Calculated properties

When the initial uptake of MoOCl4 after the inhibitor 3-hexyne (100 Pa; a full layer wherever it stays) on bare Mo(110) as against amorphous SiO2 with 4.1 × 10¹⁴ OH/cm² (precursor at 10 Pa) is calculated with transition-state theory on r²SCAN+rVV10 (no better than guessing on published processes) (remark: this method missed its lab check on sticking probabilities; first steps on ideal surfaces, not a film's selectivity; one patch of a glass that a learned potential made; the limits are for a further step that takes 1 s or no time; the slab has a lower form; this approach missed its lab check on selectivity; uptake on Mo(110) is rough), the lower limit of log10 of the uptake-rate ratio Mo(110)/SiO2 at 550 °C is 0.2 and the upper bound for the uptake rate on Mo(110) relative to that on SiO2, as log10, at 550 °C is 2.3.